Within DFT (r2SCAN), PdAu3Ga2 (space group C2/m) is found to have a states at the Fermi level of 0.26 per eV per atom.